Q: What does r²SCAN+D3(BJ) give for Mg2Cd2Zn2Se3S3 [P1]?
A: The mean electronic relative permittivity is 5.187 and the long-wavelength refractive index (mean over directions) is 2.277.

Q: What does DFT-PBEsol give for MgCd2Hg2S5 [Imm2] (remark: doubtful)?
A: The mean electronic relative permittivity is 7.522, the mean lattice thermal conductivity at 300 K is 1.962 W/(m K), the mean lattice thermal conductivity at 300 K with a single isotope of each element is 1.994 W/(m K) and the long-wavelength refractive index (mean over directions) is 2.743.

Task: estimate the DFT-PBEsol result for Sr4GeS5 [I4/mmm, #139] (remark: doubtful).
Answer: mean electronic relative permittivity 7.423 and long-wavelength refractive index (mean over directions) 2.724

Task: estimate the DFT (r2SCAN) result for Sr2Li3NaS4 [Cm, #8].
Answer: mean electronic relative permittivity 3.866 and long-wavelength refractive index (mean over directions) 1.966

Q: What does DFT-PBEsol give for Na2GeBr2Cl2 [Cmmm, #65]?
A: The mean electronic relative permittivity is 3.670 and the long-wavelength refractive index (mean over directions) is 1.916.

Q: What does DFT-PBEsol give for Tl2KNaBr4 [Cmmm, #65]?
A: The mean electronic relative permittivity is 4.247 and the long-wavelength refractive index (mean over directions) is 2.061.

Q: What does DFT-PBEsol give for Ag2AlInSeS3 [P1] (remark: doubtful)?
A: The mean electronic relative permittivity is 7.474 and the long-wavelength refractive index (mean over directions) is 2.734.

Task: estimate the DFT (r2SCAN) result for ZrCaGeO5 [C2/c, #15] (+1.6% biaxial strain in the (001) plane, other dimensions held).
Answer: mean electronic relative permittivity 3.600 and long-wavelength refractive index (mean over directions) 1.897

Q: What does DFT-PBEsol give for Ag2B2Se3S [P1, #1]?
A: The mean electronic relative permittivity is 7.673 and the long-wavelength refractive index (mean over directions) is 2.770.

Q: What does r²SCAN+D3(BJ) give for Zn3MgSe4 [P-4m2, #115] (on the lattice of MgZn3S4)?
A: The mean electronic relative permittivity is 5.768, the long-wavelength refractive index (mean over directions) is 2.402 and the birefringence (extraordinary less ordinary index) is -0.028.

Q: What does DFT (r2SCAN) give for Zn2Pb4S3Se3 [P3m1, #156]?
A: The mean electronic relative permittivity is 6.944 and the long-wavelength refractive index (mean over directions) is 2.635.

Task: estimate the DFT (r2SCAN) result for NbTaAu5AgS8 [P-4m2, #115] (remark: doubtful).
Answer: mean electronic relative permittivity 6.261 and long-wavelength refractive index (mean over directions) 2.502

Task: estimate the GAM result for ThHfCl8 [I-4m2, #119] (+1.5% biaxial strain in the (110) plane).
Answer: mean electronic relative permittivity 3.923 and long-wavelength refractive index (mean over directions) 1.981

Task: estimate the r²SCAN+D3(BJ) result for Sb3GaSe2S2Te2 [Cm, #8] (remark: doubtful).
Answer: mean electronic relative permittivity 15.44 and long-wavelength refractive index (mean over directions) 3.930

Task: estimate the DFT-PBEsol result for Ca6SeTeS4 [C2, #5].
Answer: mean electronic relative permittivity 5.647 and long-wavelength refractive index (mean over directions) 2.376

Q: What does DFT-PBEsol give for Pb2HgCl4 [C2/m, #12]?
A: The mean electronic relative permittivity is 4.362 and the long-wavelength refractive index (mean over directions) is 2.088.